## Cs2Fe2TiO5 (P-421m)
r²SCAN+U results
formation enthalpy: -2.09 eV/atom